Simulation summary

Formula; System; Functional; Remark; Adsorption energy (negative if bound) [eV]
BCl3 on Si(100)-(2×1) with each dimer atom capped by a single F; not dissociated, surface concentration 0.85E14 cm-2; RPBE-D3//r2SCAN+rVV10; "not checked against measurements; at best metastable, as a reacted form is lower in r2SCAN+rVV10"; -0.19